Simulation summary

* Li4MoO5 [C2/c, monoclinic], (111) slab: r2SCAN+U ionisation energy 5.6 eV
* O6Pa2Sr [Immm, orthorhombic], (031) slab: r²SCAN ionisation energy 6.3 eV
* CdFH2InO3 [Cm, monoclinic], (010) slab: r2SCAN+rVV10 ionisation energy 6.1 eV
* KAuTe [P63/mmc], (11-24) surface: r²SCAN ionisation energy 4.0 eV
* La2ScGaO6 [P21/c], (211) surface: r²SCAN ionisation energy 6.1 eV
* O7Sr4Tl2 [Cmcm, orthorhombic], (130) slab: r²SCAN ionisation energy 4.2 eV
* Cs2Se2SnTe [C2/m, monoclinic], (11-1) slab: r²SCAN ionisation energy 4.5 eV
* ordered Mg0.8Hg0.2S [I4/m, tetragonal], (130) slab: r2SCAN+rVV10 ionisation energy 5.3 eV
* Cs2CuGaLi2S4 [Ibam, orthorhombic], (001) slab: r²SCAN ionisation energy 1.8 eV
* AgCa2ClO2 [R-3m, rhombohedral], (0001) slab: r²SCAN ionisation energy 6.8 eV
* BiGaTeO6 [P-31c], (0001) surface: r²SCAN ionisation energy 5.5 eV
* Ba2HfO4 [I4/mmm, tetragonal], (001) slab: PBEsol ionisation energy 3.8 eV
* BaLiP [P6_3/mmc, hexagonal], (10-11) slab: r²SCAN ionisation energy 2.6 eV
* Fe2Ga5N7 [Imm2, orthorhombic], (010) slab: r²SCAN ionisation energy 5.5 eV
* Ba2ZrSe2S2 [I4/mmm], (001) surface: r²SCAN ionisation energy 4.9 eV
* Ga2In4O9 [C2/m, monoclinic], (100) slab: r²SCAN ionisation energy 6.8 eV
* silica (SiO2) [Ibam, orthorhombic], (100) slab: r²SCAN ionisation energy 6.8 eV; vs expt.: SiO2 (amorphous): ionisation energy 9.4 eV
* TlCu5O3 [P-3m1], (0001) surface: r2SCAN+U+rVV10 ionisation energy 4.9 eV
* Cs13LiMgGe16 [P21/c], (102) surface: r²SCAN ionisation energy 1.7 eV
* BeTe2Zn [I-42d, tetragonal], (110) slab: r²SCAN ionisation energy 5.5 eV
* CaF6Sr2 [I4/mmm, tetragonal], (103) slab: r2SCAN+rVV10 ionisation energy 8.1 eV
* Li2Mg2O3 [R-3m, rhombohedral], (0001) slab: r²SCAN ionisation energy 3.5 eV
* SrMgO2 [Pnma], (101) surface: r²SCAN ionisation energy 4.0 eV
* Ba2La2O5 [P-3m1, trigonal], (0001) slab: r2SCAN+rVV10 ionisation energy 6.1 eV
* Hg2MgSSe2 [Cmc2_1, orthorhombic], (100) slab: r2SCAN+rVV10 ionisation energy 6.2 eV
* CuBeGaSe3 [P21], (100) surface: r2SCAN+rVV10 ionisation energy 5.3 eV
* IrLa2O6 [P2_1/c, monoclinic], (10-2) slab: r²SCAN ionisation energy 6.0 eV
* Sr4As2O [I4/mmm], (001) surface: r2SCAN+rVV10 ionisation energy 3.2 eV
* CuLiO2 [C2/m, monoclinic], (100) slab: r2SCAN+U+rVV10 ionisation energy 6.5 eV
* BiO3Sb [P2_1/c, monoclinic], (010) slab: r²SCAN ionisation energy 5.5 eV
* HfB4O8 [C2/c], (001) surface: r²SCAN ionisation energy 8.3 eV
* LiPaO3 [R-3m], (0001) surface: r2SCAN+rVV10 ionisation energy 5.6 eV